VMo2O6 (space group P42/mnm); r2SCAN+U; largest atomic moment: 1.13 μB; lead of parallel spins over the best other order: 34.8 meV per magnetic atom
Hf4C3O (space group Cmmm), (201) face; DFT-r2SCAN; work function: 2.84 eV
NiCoV4O12 (space group P1); r2SCAN+U; energy of formation: -2.12 eV per atom
Cu2Ga2SeS3 (space group C2); HSE06 with spin-orbit coupling where it matters, at 300 K; density-of-states mass of the holes in HSE06: 0.77 mₑ
Mn3FeGe2 (space group Ibam), (011) face; DFT-r2SCAN; work function: 4.46 eV
ZnInAsSe (space group R3m); DFT-HSE06; calculated least direct gap: 1.03 eV
platinum digermanide (space group Pnnm); PBEsol with the coupling to phonons; Sommerfeld coefficient γ: 3.32 mJ/(mol K²)
Sn5Te6 (space group R-3m); DFT-HSE06; energy of formation: -0.24 eV per atom